DFT results

formula	space group	functional	result
Y3CoTe	P21/m	r2SCAN+rVV10	nearest-neighbour Co–Co distance 2.26 Å; shortest Y–Co distance 2.76 Å; shortest Y–Te distance 3.15 Å
Tb4Si2O7S3	I41/amd	r2SCAN shifted to the HSE06 gap	static index of refraction (electronic only) 2.16; optical permittivity ε_opt 4.68; optical constant n at 589 nm 2.23; long-wavelength Δn 0.003; birefringence (λ = 589 nm) 0.005; Abbe value 23
LaY3Pt8	P3m1	r²SCAN	imaginary dielectric function ε2 (interband only) at 0.5 eV 74; imaginary dielectric function ε2 (interband only) at 0.75 eV 59; imaginary dielectric function ε2 (interband only) at 1 eV 37; imaginary dielectric function ε2 (interband only) at 1.25 eV 35; imaginary dielectric function ε2 (interband only) at 1.5 eV 28; imaginary dielectric function ε2 (interband only) at 2 eV 22
Rb2K2HgSb2	R-3m	r2SCAN+rVV10	magnitude of e²qQ/h at the K site 0.943 MHz; highest NQR transition frequency for K 0.472 MHz; antimony electric field gradient (Vzz) 24.7 ×10²¹ V/m²; (Vxx − Vyy)/Vzz at the Sb site 0.00; magnitude of e²qQ/h at the Sb site 324 MHz; highest NQR transition frequency for Sb 97.1 MHz